{"compound": "isolated slab with 6 metal-atom layers built from bulk P21/c HfO2 in the (-111) orientation", "system": "H2O-covered faces (2 per face), doped with 2 La on Hf sites and 1 O vacancy per 44 Å² cell, dopants at the film center", "method": "LDA on r²SCAN+rVV10 geometries", "remark": "not checked against measurements; sensitive to the arrangement of H", "abs. change in face-to-face E_vac offset (doped vs. undoped) [eV]": 0.29}